Computed values

According to PBEsol, AgCoO2 (R-3m) (+1.5% uniaxial strain along [0001]) has a strain averaged over the two transverse directions of -0.404 %.

According to LDA, AlBAs<sub>2</sub> (#160) (+1.5% uniaxial strain along [0001]) has a strain averaged over the two transverse directions of -0.304 %.

At the PBE level, Bi<sub>2</sub>RuFeO<sub>6</sub> (#146) (-1.6% uniaxial strain along [0001]) shows a strain averaged over the two transverse directions of 0.357 %.

According to r2SCAN, LaTeCl (#129) (-1.2% uniaxial strain along [110]) has a strain averaged over the two transverse directions of 0.280 %.

At the PBE level, CdZn<sub>4</sub>Se<sub>5</sub> (#119) (-2% uniaxial strain along [001]) shows a strain averaged over the two transverse directions of 0.769 %.

At the PBEsol level, Sn<sub>3</sub>S<sub>2</sub>Se (#164) (-0.5% uniaxial strain along [11-20]) shows a strain averaged over the two transverse directions of 0.167 %.

At the PBE+D3(BJ) level, Al<sub>4</sub>Te<sub>2</sub>SeS (#156) (-1% uniaxial strain along [1-100]) shows a strain averaged over the two transverse directions of 0.233 %.

According to PBEsol, TiBiFe₂O₆ (R3, No. 146) (-0.8% uniaxial strain along [0001]) has a strain averaged over the two transverse directions of 0.207 %.

At the PBEsol level, TaNbC (#156) (-1% uniaxial strain along [1-100]) shows a strain averaged over the two transverse directions of 0.280 %.

At the PBEsol level, MnCoS<sub>2</sub> (#166) (-1% uniaxial strain along [0001]) shows a strain averaged over the two transverse directions of 0.304 %.

At the PBEsol level, tetragonal diruthenium trisilicide (-4.5% uniaxial strain along [001]) shows a strain averaged over the two transverse directions of 1.366 %.

At the PBEsol level, Ca2NH (P-3m1) (-3% uniaxial strain along [0001]) shows a strain averaged over the two transverse directions of 0.078 %.

At the PBEsol level, Fe<sub>4</sub>CoNi<sub>3</sub> (#139) (-1.5% uniaxial strain along [001]) shows a strain averaged over the two transverse directions of 0.715 %.

According to PBE, CdSiNSb (#156) (+1.5% uniaxial strain along [1-100]) has a strain averaged over the two transverse directions of -0.340 %.

At the PBE level, ScInN<sub>2</sub> (#166) (-3% uniaxial strain along [0001]) shows a strain averaged over the two transverse directions of 0.635 %.

According to PBE+D3(BJ), Pt<sub>2</sub>Te<sub>3</sub> (#166) (+1.2% uniaxial strain along [0001]) has a strain averaged over the two transverse directions of -0.259 %.